[PET-OMat-S (machine-learned potential)] Ca4MgTe5 (Immm), (001) plane strained biaxially by -1%: cell volume per atom = 31.1 Å³/atom
[DFT-r2SCAN] MgNi3S4 (P-43m): cell volume per atom = 17.1 Å³/atom
[SevenNet-0 (machine-learned potential)] Rb5TlC2O6F2 (Pm): cell volume per atom = 20.1 Å³/atom
[PET-OMat-S (machine-learned potential)] Pb4Bi (P-3m1): cell volume per atom = 32.3 Å³/atom